Formula; Space group; Case; Functional; Remark; Result; measured
ordered Sn₀.₃₇₅Si₀.₁₂₅Ge₀.₅; Cm; -0.5% biaxial strain in the (001) plane; WC; -; mean atomic volume 27 A^3/atom; -
lead zirconate; Pnma; -; MACE-MPA-0+D3(BJ) (machine-learned potential); -; formation enthalpy -2.6 eV per atom; -
ReSSe; -; sheet; PBEsol; -; "near-Fermi-level density of states (DOS, window half-width ≈ 0.2 eV) 0.546 states/eV per atom; mean 2D Young's modulus 126.9 N/m"; -
orthorhombic cobalt diantimonide; -; -; PBE; -; "lattice constant a 5.612 Å; b-axis lattice constant 6.417 Å; lattice constant c 3.405 Å; mass per unit volume 8.191 g/cc; average nearest-neighbor distance ⟨dNN⟩ 2.553 Å; shortest interatomic distance involving Co 2.553 Å"; CoSb2 (P21/c): density = 8.34 g/cm³ (300 K)
ordered HfSi₀.₅Ge₀.₅O₄; Pmmm; -; PBE; -; average electron effective mass 0.34 m_e; -
ZrO2; Pca21; +1% biaxial strain in the (100) plane; PBE; -; "lowest optical phonon frequency at Γ (imaginary shown as negative) 114.2 cm⁻¹; mean clamped-ion dielectric constant 5.470; long-wavelength index of refraction (isotropic average) 2.339"; unstrained ZrO2 (phase not stated): electronic permittivity = 4.84, refractive index = 2.05 (at 525 nm, approximate, for 500-550 nm)
ordered Ga₀.₆Al₀.₄Sb; R3m; -; PET-OMat-S (machine-learned potential); without LO-TO splitting; highest Γ-point phonon frequency 317 cm⁻¹; -
VTiO₄; I4̄m2; +2.25% shear strain between [110] and [001]; PET-OMat-S (machine-learned potential); -; "energy difference ΔE with respect to the unstrained lattice 0.811 meV per atom; σ_shear 0.972 GPa"; -
BiAgAuPd; R3̄m; -; LDA; -; calculated bandgap energy 0.0 eV; -
Ru₂Nb; P6₄22; at 4.5 GPa; PBE; -; "lattice constant a 4.822 Å; lattice constant c 6.780 Å; mass per unit volume 10.76 g/cc; average nearest-neighbor distance ⟨dNN⟩ 2.644 Å; mean distance between the ruthenium site and the 10 closest atoms 2.735 Å"; -
27R-silicon carbide; -; +1.5% uniaxial strain along [0001]; HSE06; -; calculated bandgap energy 2.9 eV; unstrained SiC (4H, P63mc): band gap = 3.26 eV (indirect)
nitinol; P4/nmm; -; PBEsol+SOC; -; calculated bandgap energy 0.0 eV; TiNi (austenite, Pm-3m): band gap = 0 eV (metallic, no gap)
delafossite CuInO2; R-3m; -1% uniaxial strain along [0001]; HSE06; -; calculated bandgap energy 1.6 eV; -
Cu₄O₂SeS; P2; -; PBEsol; -; "shortest S–neighbor distance in the first coordination shell 2.269 Å; longest center-to-vertex distance in the S coordination polyhedron 2.276 Å"; -
lanthanum hexaboride; Pm3̄m; -2% biaxial strain in the (111) plane; r2SCAN; -; "near-Fermi-level density of states (DOS, window half-width ≈ 0.2 eV) 0.127 states/eV per atom; energy difference ΔE with respect to the unstrained lattice 9.403 meV per atom; mean in-plane stress σ∥ (positive = tensile) -7.215 GPa"; -
HgLi₃; Fm3̄m; +0.8% biaxial strain in the (110) plane; PBEsol; -; "mass per unit volume 5.329 g/cc; average nearest-neighbor distance ⟨dNN⟩ 2.805 Å; shortest Hg–neighbor distance in the first coordination shell 2.807 Å; longest center-to-vertex distance in the Hg coordination polyhedron 2.832 Å; strain perpendicular to the (110) plane -0.648 %"; -
Sr4Al2TaNbO12; I4/mmm; -; MACE-MPA-0 (machine-learned potential); -; bulk modulus B0 160 GPa; -
Ti4Ga2CN; P-3m1; -; SevenNet-0 (machine-learned potential); -; formation enthalpy -1.1 eV per atom; -
NbTaCN; P6₃mc; -; vdW-DF-C09; -; mean atomic volume 11 A^3/atom; -
CoFe₇; Im3̄m; -2% biaxial strain in the (001) plane; PBEsol; -; mean atomic volume 11 A^3/atom; -
VTaLi₂O₆; R3; +1% uniaxial strain along [0001]; PBE; doubtful; average electron effective mass 2.64 m_e; -
ordered TlGaSe₀.₅Te₁.₅; Fmm2; -; PBE; -; calculated direct band gap 0.293 eV; -
ordered Ga₀.₇₅Al₀.₂₅As; Cm; +4.5% uniaxial strain along [001], other dimensions held; PBE; -; calculated bandgap energy 0.3 eV; Ga0.75Al0.25As (alloy, F-43m): band gap = 1.81 eV (film, 300 K, direct, reflectivity)
Cd4S3Se; C2/m; -1.5% biaxial strain in the (001) plane, other dimensions held; PET-OMAD-S (machine-learned potential); -; "energy difference ΔE with respect to the unstrained lattice 5.303 meV per atom; mean in-plane stress σ∥ (positive = tensile) -2.905 GPa"; -
3R-tungsten disulfide; -; +2.4% shear strain between [1-100] and [0001]; LDA; -; lowest optical phonon frequency at Γ (imaginary shown as negative) 300.4 cm⁻¹; -
GeSi₂; P3̄m1; -3.6% biaxial strain in the (0001) plane; r2SCAN; -; "energy difference ΔE with respect to the unstrained lattice 39.39 meV per atom; mean in-plane stress σ∥ (positive = tensile) -8.827 GPa"; -
TiSnSi2O8; P3; P3 order with 50% unlike pairs; PBEsol; -; calculated bandgap energy 3.3 eV; -
ordered Hf₀.₆Ti₀.₄N; I4/mmm; -; PBE; -; formation enthalpy -1.9 eV per atom; -
Sb2SeTe2; -; sheet; PBE; -; hole effective mass (harmonic mean over directions) 0.236 m_e; -
ZrAl₂BaO₆; P2₁/m; at 3 GPa; rigid-ion Morse (force field); -; mean atomic volume 13 A^3/atom; -
B2 CaCd; Pm-3m; -; PBEsol; -; "mass per unit volume 4.728 g/cc; average nearest-neighbor distance ⟨dNN⟩ 3.264 Å; lattice constant a 3.769 Å; mean distance between the cadmium site and the 8 closest atoms 3.264 Å"; a = 3.83 Å (bcc)
ordered Ba₀.₅Sr₀.₅InAs; Pm; -; MACE-MPA-0 (machine-learned potential); -; "G_VRH 21.05 GPa; E_VRH 52.54 GPa"; -